DFT results

formula	system	theory	remark	result
In0.875Ga0.125Sb/InSb, strained to InSb (001)	-	HSE06 + SOC	a layer has next to no gap	barrier height for electrons going from the first layer to the second layer 0.063 eV; barrier height for holes going from the first layer to the second layer 0.038 eV; calculated bandgap of the first layer -0.024 eV; calculated bandgap of the second layer 0.077 eV
rhombohedral Ga3PO7(11-20)/hexagonal BeO(11-20) junction	-	r2SCAN+rVV10	-	work of separation 1.48 J/m2; minimum atom–atom distance between film and substrate 1.62 Å; interfacial dipole energy -0.22 eV
hexagonal TaSi2(10-10)/half-Heusler YNiSb(100) junction	-	r2SCAN+rVV10	this method failed a lab check: work of separation	work of separation 2.72 J/m2
crystalline Al3Tc in contact with a-ZrO2	-	DFT (r2SCAN)	a learned potential made the glass	vacuum work function of the separated metal slab 4.284 eV; ideal work of separation with unrelaxed surfaces 2.459 J/m2
In0.125Ga0.875As/GaAs0.9375P0.0625, strained to In0.0625Al0.9375As (001)	-	HSE06 + SOC	-	barrier height for electrons going from the first layer to the second layer 0.173 eV; barrier height for holes going from the first layer to the second layer 0.018 eV; calculated bandgap of the first layer 1.059 eV; calculated bandgap of the second layer 1.249 eV
tetragonal BaNb4O6(001)/hexagonal WSe2(0001) junction	-	r2SCAN+rVV10	this method failed a lab check: work of separation	work of separation 0.74 J/m2
Mo3Si/H-terminated diamond(110) Schottky contact	-	DFT (r2SCAN)	-	specific interfacial energy 1.19 J/m2
Se substituting for Si at the C49-TiSi2(021)/Si(110) interface	1.19·10¹⁴ at./cm²	hybrid DFT (HSE06)	another sort of site lies lower; an idealized interface; the same calculation in r2SCAN failed its lab check	electron barrier change due to interface doping, ΦBn(doped) − ΦBn(clean) -0.28 eV
Fm-3m VN(100) on R-3m NaTlO2(10-14)	-	r2SCAN+rVV10	-	minimum atom–atom distance between film and substrate 1.64 Å; interfacial dipole energy -0.12 eV
InAs0.8125Sb0.1875/InAs, strained to InAs (001)	-	HSE06 + SOC	-	barrier height for electrons going from the first layer to the second layer -0.053 eV; barrier height for holes going from the first layer to the second layer 0.241 eV; calculated bandgap of the first layer 0.112 eV; calculated bandgap of the second layer 0.300 eV
In0.0625Al0.3125Ga0.625As0.25P0.75/In0.3125Ga0.6875As, strained to GaAs (110)	-	HSE06 + SOC	-	barrier height for electrons going from the first layer to the second layer -0.448 eV; barrier height for holes going from the first layer to the second layer -0.605 eV; calculated bandgap of the first layer 1.954 eV; calculated bandgap of the second layer 0.901 eV
ScNi2Ga on GaP(001)	-	DFT (r2SCAN)	-	specific interfacial energy 0.24 J/m2